{"formula": "bare wurtzite ZnO(10-10) surface", "case": "surface Zn atom (bonded to 3 O, and to Cl of the adsorbate; 0.1 Å above the adsorbate-free surface's top heavy atom; one of 3 alike) beside the adsorbed product of the step TiCl3* → TiCl2* + Cl* (earlier: TiCl4 dissociates at its bond to Cl), 0.75 nm⁻² coverage", "xc": "PBEsol ΔSCF on r2SCAN+rVV10 geometries", "remark": "its lab check passed, but had no case like this; its calibration, in a metal, may not carry over; the product may have lower forms", "BE(Zn 2p3/2) relative to E_vac of the surface prior to adsorption (single-line experimental calibration) [eV]": 1026.61}